Computed values

amorphous Al2O3 on amorphous SiO2, O atom (bonded to 2 Si at 1.73 to 1.77 Å and 1 Al at 1.81 Å; 3.3 Å from the defect's centre; 1.4 Å into the amorphous SiO2 from the interface) at an O vacancy with added H (charge +3; 0.6 Å into the amorphous Al2O3 from the interface) in a stack; HSE06 ΔSCF (remark: atoms' shifts narrowly missed their lab check; one small model of the interface; includes a wider rearrangement of the stack; atoms move off their sites; the passivant doesn't stay bonded at the defect); E$_{B}$(O 1s, with defect) − E$_{B}$(O 1s, same atom without defect): 3.85 eV
amorphous oxide of Ga and Zn in the atomic ratio 1:5, O atom (neighbours Zn at 1.95 Å (which has 4 O), Zn at 1.96 Å (4 O), Zn at 2.00 Å (4 O), Ga at 2.11 Å (5 O)), defect-free quenched configuration #3; HSE06 ΔSCF on r²SCAN geometries (remark: not checked against measurements; a learned potential made the glass); O 1s core-level binding energy shift relative to the O average in the defect-free film: 0.16 eV
amorphous Ga-Zn oxide (Ga:Zn = 2:1), O atom (neighbours Ga at 1.86 Å (which has 4 O), Ga at 1.92 Å (5 O), Zn at 1.97 Å (5 O), Zn at 2.16 Å (3 O); 3.04 Å from the defect) at an O vacancy with one H 2.0 Å away (charge -1; as H on metal; the missing O was bonded to 2 Ga and 2 Zn; the metals nearest to the vacant site are Ga at 1.5 Å, Zn at 1.6 Å, Ga at 2.0 Å, Zn at 2.7 Å and Zn at 2.8 Å); HSE06 ΔSCF on r²SCAN geometries (remark: not checked against measurements; a learned potential made the glass; metals trap two of the electrons; without the cell's charged background, about 0.2 eV higher per unit of positive charge); O 1s core-level binding energy shift relative to the O average in the defect-free film: -0.22 eV
SiO2 on Si(110), O atom (bonded to 1 B at 1.36 Å and 1 Si at 1.63 Å with an angle of 141°; bonded to the added B; 1.7 Å into the amorphous SiO2 from the interface) at a Si dangling bond (backed by two O and one Si) with B in place of the Si (charge 0; 1.0 Å into the amorphous SiO2 from the interface) in a stack; HSE06 ΔSCF (remark: atoms' shifts narrowly missed their lab check; one small model of the interface); O 1s binding energy shift relative to the average inside the defect-free amorphous SiO$_{2}$: -0.35 eV
bare Mo(110), O atom (bonded to W, and to 3 Mo of the surface) of intact adsorbed WOCl4, coverage 0.89 per nm²; PBEsol ΔSCF on r²SCAN+rVV10 geometries (remark: not checked against measurements; partly dissociated, with a bond stretched by over 18%; at best metastable, as a reacted form is lower); BE(O 1s) + Φ(adsorbate-free surface) − BE(O 1s, O bonded to W in WOCl$_{4}$ gas): -3.02 eV
amorphous oxide of In and Ga in the atomic ratio 1:1, O atom (of a hydroxyl; neighbours Ga at 2.03 Å (which has 5 O), Ga at 2.10 Å (5 O), In at 2.31 Å (6 O); H at 0.971 Å; 0.97 Å from the defect) at interstitial H (charge +1; as a hydroxyl; nearest metals Ga at 2.5 Å, In at 2.6 Å, Ga at 2.6 Å, Ga at 2.7 Å and In at 2.8 Å); r²SCAN ΔSCF (remark: a learned potential made the glass; includes a lasting rearrangement of the glass; without the cell's charged background, about 0.2 eV higher per unit of positive charge); O 1s core-level binding energy shift relative to the O average in the defect-free film: 1.48 eV
monoclinic HfO2(010) between TiN(001) electrodes, O atom (bonded to 1 Al at 1.77 Å, 1 Hf at 1.99 Å and 1 Ti at 2.04 Å; bonded to the added Al; 2.0 Å into the monoclinic HfO2(010) from the electrode's outer plane) at Al on Hf's site (3.3 Å into the monoclinic HfO2(010) from the electrode's outer plane) in a stack; r²SCAN ΔSCF (remark: atoms' shifts narrowly missed their lab check; one small model of the interface; the stack has a lower, rebuilt form); E$_{B}$(O 1s, with defect) − E$_{B}$(O 1s, same atom without defect): -0.26 eV
amorphous Al2O3 on amorphous In3GaZn2O8, O atom (bonded to 3 Al at 1.79 to 1.86 Å; 2.5 Å from the defect's centre; 4.6 Å into the amorphous Al2O3 from the interface) at an O vacancy (charge 0; 3.3 Å into the amorphous Al2O3 from the interface) in a stack; r²SCAN ΔSCF on HSE06 geometries (remark: atoms' shifts narrowly missed their lab check; one small model of the interface); E$_{B}$(O 1s, with defect) − E$_{B}$(O 1s, same atom without defect): -0.24 eV
a-HfO$_{2}$ on monolayer WS$_{2}$, O atom (bonded to 3 Hf at 2.04 to 2.51 Å; 1.9 Å from the defect's centre; 2.8 Å into the amorphous HfO2 from the interface) at an O vacancy (charge +2; 2.1 Å into the amorphous HfO2 from the interface) in a stack; r²SCAN ΔSCF on HSE06+D3(BJ) geometries (remark: atoms' shifts narrowly missed their lab check; one small model of the interface; includes a wider rearrangement of the stack); E$_{B}$(O 1s, with defect) − E$_{B}$(O 1s, same atom without defect): 0.53 eV
In-Ga-Zn oxide (amorphous, 3:2:1 metal atomic ratio), O atom (neighbours In at 2.07 Å (which has 5 O), In at 2.16 Å (5 O), In at 2.17 Å (5 O), In at 2.30 Å (5 O)), defect-free quenched configuration #6; LAK ΔSCF on r²SCAN geometries (remark: not checked against measurements; a learned potential made the glass); O 1s core-level binding energy shift relative to the O average in the defect-free film: 0.09 eV
cubic Y2O3 (Ia-3), Zr on Y's site next to a vacancy of Y, charge -2, on the Y site with 6 O at 2.28 Å and the Y site with 6 O at 2.25 to 2.33 Å, atom: O with 1 Zr at 2.08 Å and 2 Y at 2.18 to 2.19 Å, 2.1 Å from the defect; HSE06 ΔSCF on r²SCAN geometries (remark: such values missed their lab check); O 1s binding energy shift with respect to the pristine bulk: -0.79 eV
HfO2 on Si(001), O atom (bonded to 3 Hf at 2.05 to 2.28 Å; 4.0 Å from the defect's centre; 2.8 Å into the amorphous HfO2 from the interface) at an O vacancy with added 2 H (charge 0; at the interface) in a stack; PBEsol ΔSCF on HSE06 geometries (remark: atoms' shifts narrowly missed their lab check; one small model of the interface); E$_{B}$(O 1s, with defect) − E$_{B}$(O 1s, same atom without defect): -0.01 eV; ΔE$_{B}$^initial(O 1s) vs. the same atom without the defect: 0.02 eV; final-state contribution to the O 1s core-level shift relative to the same atom without the defect: -0.03 eV
bare Cu(111), O atom (bonded to C and Al, and to Cu of the surface; one of 2 alike) of intact adsorbed Al(OMe)3, coverage 1.14 per nm²; r²SCAN ΔSCF on r²SCAN+rVV10 geometries (remark: not checked against measurements); core-level O 1s binding-energy shift (relative to O bonded to C and Al in gaseous Al(OMe)3, after adding the adsorbate-free surface's work function): -1.62 eV; initial-state part of the O 1s shift (relative to O bonded to C and Al in gaseous Al(OMe)3, after adding the adsorbate-free surface's work function): 1.18 eV; final-state (screening) part of the O 1s shift (relative to O bonded to C and Al in gaseous Al(OMe)3, after adding the adsorbate-free surface's work function): -2.80 eV
α-alumina (#167), Zr–Mg complex (Zr$_{Al}$–Mg$_{Al}$), charge 0, atom: O with 2 Al at 1.81 to 1.91 Å, 1 Zr at 1.95 Å and 1 Mg at 2.13 Å, 2.0 Å from the defect; HSE06 ΔSCF on r²SCAN geometries (remark: such values missed their lab check); O 1s binding energy shift with respect to the pristine bulk: -0.06 eV
amorphous HfO2 on monolayer MoS2, O atom (bonded to 1 H at 0.97 Å and 2 Hf at 2.10 to 2.19 Å; bonded to the added H; 1.0 Å into the amorphous HfO2 from the interface) at Cl on S's site with added H (charge +2; 0.6 Å into the monolayer MoS2 from the interface) in a stack; PBEsol ΔSCF on HSE06+D3(BJ) geometries (remark: atoms' shifts narrowly missed their lab check; one small model of the interface); E$_{B}$(O 1s, with defect) − E$_{B}$(O 1s, same atom without defect): 2.47 eV; ΔE$_{B}$^initial(O 1s) vs. the same atom without the defect: 1.73 eV; final-state contribution to the O 1s core-level shift relative to the same atom without the defect: 0.74 eV
O-enriched TiN(001)/monoclinic ZrO$_{2}$(010)/TiN(001) heterostructure (O excess of 5.5 nm⁻²), O atom (bonded to 1 Mg at 2.06 Å and 3 Zr at 2.10 to 2.30 Å; bonded to the added Mg; 4.4 Å into the monoclinic ZrO2(010) from the electrode's outer plane) at Mg on Zr's site (3.2 Å into the monoclinic ZrO2(010) from the electrode's outer plane) in a stack; PBEsol ΔSCF on r²SCAN geometries (remark: atoms' shifts narrowly missed their lab check; one small model of the interface; includes a wider rearrangement of the stack; the shift's zero is unsure by a few tenths of an eV); O 1s core-level shift relative to the mean binding energy 3 to 5.5 Å from the metal in defect-free monoclinic ZrO$_{2}$(010): 0.13 eV; initial-state term of ΔE$_{B}$(O 1s) relative to the mean E$_{B}$ at 3–5.5 Å from the metal in defect-free monoclinic ZrO$_{2}$(010): -0.07 eV; final-state (screening) component of the O 1s binding-energy shift with respect to the mean peak position 3–5.5 Å from the metal in monoclinic ZrO$_{2}$(010) without the defect: 0.20 eV
amorphous Al2O3 on amorphous InGaZn4O7, O atom (bonded to 2 Al at 1.79 to 1.83 Å and 1 Zn at 2.11 Å; 4.1 Å from the defect's centre; 0.6 Å into the amorphous Al2O3 from the interface) at an O vacancy with 2 N in place of 2 O beside it (charge +2; 1.2 Å into the amorphous Al2O3 from the interface) in a stack; HSE06 ΔSCF (remark: atoms' shifts narrowly missed their lab check; one small model of the interface; includes a wider rearrangement of the stack); O 1s binding energy shift relative to the average inside the defect-free amorphous Al$_{2}$O$_{3}$: 0.59 eV
($\bar{1}$11) face of monoclinic-phase HfO$_{2}$ hydroxylated to 2.3 terminal and 2.3 bridging OH nm⁻² with 2.3 coadsorbed H$_{2}$O nm⁻², O atom (bonded to Ru; one of 2 alike) of intact adsorbed RuO4, at a coverage of 0.76/nm²; HSE06 ΔSCF on r²SCAN+rVV10 geometries (remark: not checked against measurements; a bond of the surface opens; less sure, as electrons probably drifted into a level that the hole pulls down); E$_{B}$(O 1s) − E$_{B}$(O 1s, O bonded to Ru in RuO$_{4}$ gas): -3.14 eV
GaN with SiO$_{2}$ films on its polar faces, O atom (bonded to 2 Si at 1.60 to 1.62 Å with an angle of 153°; 3.3 Å from the defect's centre; 3.0 Å into the amorphous SiO2 from the interface at the Ga face (0001) of GaN) at a Ga dangling bond (backed by three N) with added F (charge 0; at the interface at the Ga face (0001) of GaN) in a stack; r²SCAN ΔSCF on HSE06 geometries (remark: atoms' shifts narrowly missed their lab check; one small model of the interface); O 1s binding energy shift relative to the average inside the defect-free amorphous SiO$_{2}$: -0.40 eV
a-HfO$_{2}$ on a-Al$_{2}$O$_{3}$, O atom (bonded to 3 Al at 1.76 to 1.79 Å; 4.6 Å from the defect's centre; 3.4 Å into the amorphous Al2O3 from the interface) at an O vacancy (charge 0; 5.1 Å into the amorphous Al2O3 from the interface) in a stack; r²SCAN ΔSCF on HSE06 geometries (remark: atoms' shifts narrowly missed their lab check; one small model of the interface); E$_{B}$(O 1s, with defect) − E$_{B}$(O 1s, same atom without defect): -0.16 eV
alpha-quartz SiO2 (P3221), Sn on Si's site next to interstitial Na, charge +1, atom: O with 1 Si at 1.63 Å, 1 Sn at 1.94 Å and 1 Na at 2.36 Å, 1.9 Å from the defect; PBEsol ΔSCF on r²SCAN geometries (remark: such values missed their lab check); O 1s binding energy shift with respect to the pristine bulk: 0.60 eV
a-ZrO$_{2}$ on a-Al$_{2}$O$_{3}$, O atom (bonded to 3 Zr at 2.02 to 2.65 Å; 5.3 Å from the defect's centre; 5.2 Å into the amorphous ZrO2 from the other interface) at an O vacancy (charge +2; 1.8 Å into the amorphous ZrO2 from the interface) in a stack; PBEsol ΔSCF on HSE06 geometries (remark: atoms' shifts narrowly missed their lab check; one small model of the interface; includes a wider rearrangement of the stack); O 1s binding energy shift relative to the average inside the defect-free amorphous ZrO$_{2}$: 0.16 eV; oxygen 1s chemical shift excluding final-state screening, referred to the average photoemission line inside the amorphous ZrO$_{2}$ film without the defect: 0.25 eV; screening contribution to the O 1s binding-energy shift with respect to the average inside the a-ZrO$_{2}$ without the defect: -0.09 eV
o-phase Hf$_{0.5}$Zr$_{0.5}$O$_{2}$ MIM stack (TiN(111) electrodes, O excess of 5.6 atoms nm⁻²), added O atom (bonded to 2 Ti at 2.01 to 2.20 Å and 2 Zr at 2.18 to 2.28 Å; 1.5 Å into the orthorhombic Hf0.5Zr0.5O2 from the electrode's outer plane that the polarization points away from) at interstitial O (1.5 Å into the orthorhombic Hf0.5Zr0.5O2 from the electrode's outer plane that the polarization points away from) in a stack; PBEsol ΔSCF on r²SCAN geometries (remark: atoms' shifts narrowly missed their lab check; one small model of the interface; the oxide has a head-to-head domain wall; includes a wider rearrangement of the stack; atoms move off their sites; the shift's zero is unsure by a few tenths of an eV); O 1s core-level shift vs. the average line 3–5.5 Å from the metal in pristine orthorhombic Hf$_{0.5}$Zr$_{0.5}$O$_{2}$: -1.16 eV; initial-state part of the O 1s shift (relative to the mean line 3 to 5.5 Å from the metal in the orthorhombic Hf0.5Zr0.5O2 without the defect): -0.61 eV; final-state (screening) part of the O 1s shift (relative to the mean line 3 to 5.5 Å from the metal in the orthorhombic Hf0.5Zr0.5O2 without the defect): -0.55 eV
a-HfO$_{2}$ on a-SiO$_{2}$, O atom (bonded to 1 Si at 1.64 Å and 2 Hf at 2.30 to 2.31 Å; 3.3 Å from the defect's centre; 0.9 Å into the amorphous HfO2 from the interface) at interstitial H (charge +1; 0.9 Å into the amorphous SiO2 from the interface) in a stack; PBEsol ΔSCF on HSE06 geometries (remark: atoms' shifts narrowly missed their lab check; one small model of the interface); O 1s binding energy shift relative to the average inside the defect-free amorphous HfO$_{2}$: 0.92 eV; oxygen 1s chemical shift excluding final-state screening, referred to the average photoemission line inside the amorphous HfO$_{2}$ film without the defect: 0.44 eV; screening contribution to the O 1s binding-energy shift with respect to the average inside the a-HfO$_{2}$ without the defect: 0.48 eV